Crystal, Symmetry, Theory, Crystallographic density D_x [g/cm³], Average nearest-neighbour interatomic distance [angstrom], a-axis length [angstrom], Unit-cell edge length b [angstrom], c [angstrom], Interaxial angle β in the conventional cell [deg]
Ta5NbS4O4, Pm, GGA-PBE, 8.341, 2.252, 8.975, 3.139, 9.143, 113.1